Simulation summary

crystal	symmetry	system	method	remark	result
In3Te4	R-3m	+0.75% uniaxial strain along [1-100]	DFT-LDA	-	electronic DOS in a window of about ±0.2 eV centered on the Fermi energy 0.248 states/eV per atom; strain-induced change in total energy 0.305 meV per atom; uniaxial normal stress (compression negative) 0.436 GPa
tetragonal W2IrRu	P4/mmm	-	PET-OMAD-S (machine-learned potential)	-	Hill shear modulus 144.1 GPa; VRH Young's modulus 376.2 GPa; elastic stiffness constant C11 591.3 GPa; elastic stiffness constant C12 124.6 GPa; elastic stiffness constant C13 246.7 GPa; elastic stiffness constant C33 488.2 GPa
tetragonal NiCu2In	P4/mmm	same cell size and shape as NiCu2Al	r2SCAN meta-GGA	-	net magnetic moment μ 0.00 μB per atom
La3MnSb	P4mm	-	optB88-vdW	-	electronic DOS in a window of about ±0.2 eV centered on the Fermi energy 0.717 states/eV per atom
ZrPdCu	I4mm	-	PET-MAD-S 1.6 (machine-learned potential)	-	mean atomic volume 16.4 A^3/atom
hexagonal ordered RbZnP0.5As0.5	P-6m2	-	HSE06 hybrid DFT	-	calculated band-gap energy 1.14 eV
Zr2AgIn	P4/mmm	-	HSE06 hybrid DFT	-	calculated band-gap energy 0.00 eV
rhombohedral Sc2YAl2N5	R3m	(0001)-plane biaxial strain: -1.5%	PET-OMat-S+D3(BJ) (machine-learned potential)	without LO-TO splitting	highest-frequency Γ mode without LO–TO splitting 719 cm-1
trigonal Mg2SrS3	P-3m1	-	DFT (PBEsol)	-	elastic stiffness constant C33 126.5 GPa; elastic stiffness constant C44 45.69 GPa; VRH Poisson's ratio 0.247; longitudinal wave velocity of the polycrystalline aggregate 6.204 km s⁻¹; aggregate shear-wave velocity VS 3.595 km s⁻¹; ΘD (elastic) 435.9 K
tetragonal ZrTiRu	I4mm	-	DFT (PBEsol)	-	ΘD (elastic) 386.7 K
orthorhombic CaO2 (calcium dioxide)	Immm	-	DFT (PBEsol)	-	ΘD (elastic) 529.4 K
monoclinic ordered AuGaTe1.5Se0.5	C2	(001)-plane biaxial strain: -1.2%	r2SCAN+D3(BJ)	-	strain-induced change in total energy 1.862 meV per atom; mean in-plane stress σ∥ (positive = tensile) -0.897 GPa
rhombohedral CaLuS2	R-3m	-	PET-OMat-S (machine-learned potential)	-	Hill shear modulus 47.39 GPa; VRH Young's modulus 117.6 GPa; elastic stiffness constant C11 136.0 GPa; elastic stiffness constant C12 38.40 GPa; elastic stiffness constant C13 54.06 GPa; elastic stiffness constant C33 117.1 GPa
SrIrRhSe6	P312	-	MACE-MPA-0 (machine-learned potential)	-	mean atomic volume 24.1 A^3/atom
tetragonal Ta2Co	I4/mcm	-	r2SCAN meta-GGA	-	ρ0 × λ (∥ c) 12.62 10⁻¹⁶ Ω m²
BaCu2GeS3Se	P1	-1% biaxial strain in the (100) plane	PET-OMat-S (machine-learned potential)	doubtful: this method may have relaxed the cell to another structure than the given one	softest optical mode frequency at q = 0 (negative if unstable) 26.95 cm-1
rhombohedral AcKSe2	R-3m	-	PET-MAD-S 1.6 (machine-learned potential)	-	mean atomic volume 34.0 A^3/atom
trigonal Zr3Nb2WN6	P3m1	-	DFT (PBEsol)	-	E_form -1.36 eV atom⁻¹
GeSi3C3Sn	R3m	-	r2SCAN meta-GGA	-	softest optical mode frequency at q = 0 (negative if unstable) 84.85 cm-1
CrCo2Ni2	C2/m	-	rVV10	doubtful: it includes the strain energy of another functional's geometry	mixing energy relative to CrCo4 and CrNi4 in the I4/m structure 8.099 meV per atom
hexagonal HfTaNb4N6	P-6m2	-	PET-MAD-S 1.6 (machine-learned potential)	-	softest optical mode frequency at q = 0 (negative if unstable) 68.39 cm-1
hexagonal Au3Ag3Sn2	P-6m2	-	r2SCAN+rVV10	-	electronic DOS in a window of about ±0.2 eV centered on the Fermi energy 0.251 states/eV per atom
orthorhombic ordered HfSn0.5Si0.5O4	Cmm2	-	HSE06+BSE	-	lowest direct exciton binding energy 0.561 eV; BSE refractive index at 589 nm 2.034
orthorhombic V2W	Fmmm	-	WC	-	electronic DOS in a window of about ±0.4 eV centered on the Fermi energy 1.198 states/eV per atom